With PBEsol, we obtain for GaYCO (R-3m) (remark: without LO-TO splitting) a highest Γ-point phonon frequency of 649 cm-1.

With SOGGA, we obtain for YNbO4 (P2/c) (+2.4% uniaxial strain along [100]) (remark: without LO-TO splitting) a highest Γ-point phonon frequency of 787 cm-1. In the lab, unstrained YNbO4 (M fergusonite (monoclinic), C2/c) shows a highest zone-centre phonon of 832 cm⁻¹ (Raman-active modes only, Raman spectroscopy).

Calculations on GeSi4 (I-4m2) (at p = 1.5 GPa) with BLYP (remark: without LO-TO splitting) yield a highest Γ-point phonon frequency of 479 cm-1.

Calculations on VLi3Se2Te2 (Cmm2) with HSE06 (remark: without LO-TO splitting) yield a highest Γ-point phonon frequency of 424 cm-1.

With GFN1-xTB (tight binding), we obtain for In2Al2PAs3 (R3m) (+3.38% shear strain between [1-100] and [11-20]) (remark: without LO-TO splitting) a highest Γ-point phonon frequency of 364 cm-1.

With r2SCAN, we obtain for TiSc4O8 (C2/m) (biaxially strained by +1.5% in the (010) plane, cell otherwise fixed) (remark: without LO-TO splitting) a highest Γ-point phonon frequency of 698 cm-1.

Calculations on CdZnAt4 (P222_1) with PBEsol (remark: without LO-TO splitting) yield a highest Γ-point phonon frequency of 171 cm-1.

With SevenNet-l3i5 (machine-learned potential), we obtain for Au3Sn4 (C2/m) (remark: without LO-TO splitting) a highest Γ-point phonon frequency of 122 cm-1.